When a surface O atom (bonded to 2 Si; 1.9 Å below the surface's top heavy atom; one of 20 alike) of (101) facet of SiO<sub>2</sub> in the α-cristobalite phase capped with 4.9 NH<sub>2</sub> per nm² is calculated with r2SCAN ΔSCF on r2SCAN+rVV10 geometries (remark: its lab check passed, but had no case like this; one of several forms of this termination; the surface is metastable, as it has a lower form), the O 1s BE (vs. E<sub>vac</sub>, one-point calibration to experiment) is 536.37 eV, the binding energy offset of the oxygen 1s photoemission peak from the substrate's own peak is 0.02 eV, the O 1s CLS in the initial-state approximation, relative to the substrate peak is -0.02 eV and the O 1s XPS shift due to final-state effects, measured from the substrate's own peak is 0.04 eV.